crystal	space group	case	functional	result
YCuMo$_2$O$_8$	P$\bar{1}$, #2	-	GGA-PBEsol	electron effective mass 1.34 m_e
ordered Ga$_{0.5}$Al$_{0.5}$N	P4/nmm, #129	at 4 GPa	DD-RSH-CAM	calculated band gap 4.15 eV